| compound | space group | case | theory | remark | result |
|---|---|---|---|---|---|
| Sr2RuGaN | P4/mmm | - | rev-vdW-DF2 | - | density of states within about 0.4 eV of the Fermi level 0.500 states/eV per atom |
| In<sub>5</sub>Se<sub>8</sub> | #119 | Pb<sub>In</sub> (6-fold site), on 1 of 10 sublattice sites | DFT-PBEsol | doubtful: the average over energy may be far from the value at the Fermi level itself, and can even change the other way | density of states within about 0.4 eV of the Fermi level 0.604 states/eV per atom |
| C15 NbCr<sub>2</sub> | - | - | LDA (VWN) | - | density of states within about 0.4 eV of the Fermi level 1.162 states/eV per atom |
| Zr<sub>2</sub>IrNi<sub>3</sub>Si<sub>4</sub> | #115 | Ta<sub>Zr</sub>, on 1 of 8 sublattice sites | r²SCAN+SOC | - | density of states within about 0.4 eV of the Fermi level 0.352 states/eV per atom |
| Hf2FePdCu2Al2 | Pmm2 | Ni substituting for Pd, 1 in 4 | DFT-PBEsol | - | density of states within about 0.4 eV of the Fermi level 0.549 states/eV per atom; net spin moment of the cell 0.000 μB; largest spin moment on one atom 1.317 μB |
| AlInB<sub>4</sub>SbAs<sub>5</sub> | #8 | - | DFT-PBEsol | doubtful | density of states within about 0.4 eV of the Fermi level 0.183 states/eV per atom |
| Nb<sub>6</sub>FeAs<sub>2</sub> | #157 | neutral V<sub>Nb</sub> (12-fold site), supercell size: 27 atoms | DFT-HSE06 | - | density of states within about 0.4 eV of the Fermi level 0.453 states/eV per atom |
| La<sub>2</sub>Ir<sub>3</sub>AgGa<sub>4</sub> | #115 | neutral Ir<sub>i</sub>, supercell size: 30 atoms | r²SCAN+SOC | - | density of states within about 0.4 eV of the Fermi level 0.546 states/eV per atom |
| Mn<sub>4</sub>CoNi<sub>3</sub> | #42 | - | DFT-PBEsol | not the ground state; doubtful | density of states within about 0.4 eV of the Fermi level 1.421 states/eV per atom; energy of mixing from MnCo and MnNi in the Pmma structure 7.903 meV/atom |
| CoCuAgAl2 | Cmcm | - | DFT-r2SCAN | - | density of states within about 0.4 eV of the Fermi level 0.439 states/eV per atom; spin polarisation near the Fermi level -25.41 %; largest spin moment on one atom 2.026 μB; energy of mixing from CoCu2Al2 and CoAg2Al2 in the I4/mmm structure 37.48 meV/atom |
| Ta<sub>3</sub>Nb<sub>2</sub>Au | #123 | neutral V<sub>Ta</sub> (next to 4 Au, 4 Nb and 6 Ta), supercell size: 24 atoms | DFT-PBEsol | - | density of states within about 0.4 eV of the Fermi level 0.980 states/eV per atom |
| V5Ga3 | I-4m2 | neutral H interstitial, 32-atom cell | DFT-HSE06 | - | density of states within about 0.4 eV of the Fermi level 0.417 states/eV per atom |
| B2 IrAl | - | Mo<sub>Ir</sub>, with 25% molybdenum | DFT-r2SCAN | - | density of states within about 0.4 eV of the Fermi level 0.599 states/eV per atom |
| TiAl<sub>2</sub> | #12 | Pb<sub>Ti</sub>, on 1 of 18 sublattice sites | vdW-DF-C09 | - | density of states within about 0.4 eV of the Fermi level 0.508 states/eV per atom |
| La<sub>2</sub>AgCu<sub>4</sub>Ge<sub>3</sub> | #115 | Zn<sub>Ge</sub> (4-fold site), on 1 of 12 sublattice sites | HSEsol | - | density of states within about 0.4 eV of the Fermi level 0.297 states/eV per atom |
| nitinol (TiNi) | #63 | - | DFT-HSE06 | - | density of states within about 0.4 eV of the Fermi level 0.443 states/eV per atom |
| Fe<sub>2</sub>Co<sub>3</sub>Ni<sub>3</sub> | #2 | - | DFT-r2SCAN | - | density of states within about 0.4 eV of the Fermi level 0.901 states/eV per atom; spin polarisation near the Fermi level -69.48 %; largest spin moment on one atom 2.875 μB |
| PdNi3GeSi3 | R3 | Li substituting for Pd, 1 in 4 | SG4 | - | density of states within about 0.4 eV of the Fermi level 0.406 states/eV per atom |
| SnGe<sub>5</sub>Si<sub>8</sub> | #160 | - | DFT-HSE06 | - | density of states within about 0.4 eV of the Fermi level 0.049 states/eV per atom |
| Ti<sub>2</sub>Pd<sub>3</sub> | #12 | Ag<sub>Ti</sub>, on 1 of 12 sublattice sites | HISS | - | density of states within about 0.4 eV of the Fermi level 0.439 states/eV per atom |
| Y3Ni2AuIn3 | P31m | La substituting for Y, 1 in 9 | WC | - | density of states within about 0.4 eV of the Fermi level 0.630 states/eV per atom |
| Mn<sub>2</sub>ZnC | #166 | N<sub>C</sub>, on 1 of 7 sublattice sites | DFT-r2SCAN | - | density of states within about 0.4 eV of the Fermi level 0.449 states/eV per atom; spin polarisation near the Fermi level -28.06 %; largest spin moment on one atom 2.628 μB |
| Rh2Au3Zn4 | P-3m1 | neutral Au vacancy (next to 3 Au, 4 Rh and 7 Zn), 36-atom cell | DFT-PBEsol | - | density of states within about 0.4 eV of the Fermi level 0.279 states/eV per atom |
| PtZn<sub>2</sub>Al | #194 | neutral Pt<sub>Zn</sub>, supercell size: 32 atoms | DFT-HSE06 | - | density of states within about 0.4 eV of the Fermi level 0.215 states/eV per atom |